First-principles data

Ni on Al's site in wurtzite AlN [P63mc] (charge -2, spin 1/2, about Cs symmetry, nucleus: Al with 4 N at 1.82 to 1.91 Å, 3.17 Å from the atom with the most spin) was studied in r²SCAN on HSE06 geometries, where its aluminum-27 nuclear quadrupole coupling eQV_zz/h equals -5.81 MHz and its net spin within the atom's Voronoi cell equals 0.001 electrons.

Within DD-PBE0 on HSE06 geometries, C on Al's site next to C on Al's site in α-Al2O3 [R-3c] (charge +3, spin 1/2, about C1 symmetry, nucleus: Al with 6 O at 1.83 to 2.00 Å, 1.89 Å from the atom with the most spin) is found to have an aluminum-27 nuclear quadrupole coupling eQV_zz/h of -2.64 MHz and a net spin within the atom's Voronoi cell of -0.009 electrons.